DFT results

According to HSE06 on r2SCAN geometries, an O atom (bonded to 1 Ga and 2 Zn; 2.90 Å from the defect) at an O vacancy holding one H (charge -1; as H on metal; the missing O was bonded to 2 Ga and 1 Zn; nearest metals Zn at 1.6 Å, Ga at 1.8 Å, Ga at 1.9 Å, Zn at 3.2 Å and In at 3.3 Å) in InGaZnO4 (amorphous) (remark: such values missed their lab check; a learned potential made the glass; it may ionize in a larger cell; metals trap two of the electrons, and in HSE06 such forms are almost never as stable as charge +1) has an electric quadrupole coupling constant C_Q of the O-17 nucleus of 3.98 MHz.